When monoclinic Ge₃Si₃N₈ [Pm] is calculated with HSE06+D3(BJ), the calculated largest energy gap near the Fermi level is 4.586 eV and the calculated highest occupied to lowest unoccupied eigenvalue gap is 4.586 eV.